| compound | symmetry | case | theory | remark | result |
|---|---|---|---|---|---|
| 2H-MoSe2 | P63/mmc | Ge substituting for Mo, 1 in 8 | r²SCAN+D3(BJ)-ATM | doubtful: the moment doesn't fit the electron count, so bands are partly filled on this k-mesh | net spin moment of the cell 1 μB; largest spin moment on one atom 0.250 μB |
| LuAlNb2O8 | P1 | neutral Nb vacancy (5-fold site), 36-atom cell | PBEsol | doubtful: it relaxed to a cell whose proportions differ from the given one's by over 8% | net spin moment of the cell 5 μB; largest spin moment on one atom 1.175 μB |
| NaLiTe | P-62m | As dopant on a Te site (As_{Te}) (next to 6 Li and 3 Na), 1 in every 9 substituted | r2SCAN | - | net spin moment of the cell 0.998 μB; largest spin moment on one atom 0.372 μB |
| Mg3CdS4 | P-43m | Ga dopant on a Cd site (Ga_{Cd}), 1 in every 8 substituted | r²SCAN+D3(BJ)-ATM | doubtful | net spin moment of the cell 1 μB |
| LaTa3O9 | Pnma | neutral Ta antisite on the La site (Ta_{La}), supercell size: 52 atoms | HSE06 | doubtful: the k-mesh, or the interpolation on it, may be too coarse | net spin moment of the cell 2 μB; largest spin moment on one atom 0.747 μB |
| wolframite-type MgMoO4 | P2/c | Re dopant on a Mg site (Re_{Mg}), 1 in every 4 substituted | LDA | - | net spin moment of the cell 1.069 μB; largest spin moment on one atom 0.779 μB |
| Hf5S8Se2 | P3m1 | neutral missing Se atom (v_{Se}) (site 2 of 2), supercell size: 45 atoms | PBEsol | doubtful: the moment doesn't fit the electron count, so bands are partly filled on this k-mesh | net spin moment of the cell 1.238 μB; largest spin moment on one atom 0.397 μB |
| hexagonal delafossite ScCuO2 | - | Cr dopant on a Sc site (Cr_{Sc}), dopant: Cr, 25% | TASK | - | net spin moment of the cell 2.992 μB; largest spin moment on one atom 3.210 μB |
| LiCa3SbO6 | R-3c | Na dopant on a Ca site (Na_{Ca}), 1 in every 12 substituted | PBEsol | - | net spin moment of the cell 0.980 μB; largest spin moment on one atom 0.063 μB |
| K2PuCl6 | C2/m | S dopant on a Cl site (S_{Cl}) (2-fold site), 1 in every 24 substituted | PBEsol | - | net spin moment of the cell 15 μB; largest spin moment on one atom 3.944 μB |
| hexagonal InGaO3 | P6_3/mmc | Gd dopant on an In site (Gd_{In}), 1 in every 6 substituted | PBEsol+SOC | - | net spin moment of the cell 6.954 μB; largest spin moment on one atom 6.726 μB; largest orbital moment on one atom, in size 0.020 μB |
| triclinic Sr2MgMoO6 | - | Cl dopant on an O site (Cl_{O}) (site 1 of 3), 1 in every 24 substituted | HSE06 | doubtful | net spin moment of the cell 1 μB |
| MgSc2SnO6 | R3 | Cu dopant on a Mg site (Cu_{Mg}), 1 in every 4 substituted | MS1 | - | net spin moment of the cell 1 μB; largest spin moment on one atom 0.689 μB |
| La2BiO5 | C2 | N substituting for O (site 2 of 5), 1 in 20 | PBEsol | - | net spin moment of the cell 1 μB; largest spin moment on one atom 0.703 μB |
| Y2ZrO5 | C2/c | neutral Y self-interstitial (Y_{i}), supercell size: 32 atoms | PBEsol | - | net spin moment of the cell 1 μB; largest spin moment on one atom 0.104 μB |
| GaAl4BN6 | P3 | neutral Ga vacancy, 72-atom cell | LDA | - | net spin moment of the cell 1.075 μB; largest spin moment on one atom 0.161 μB |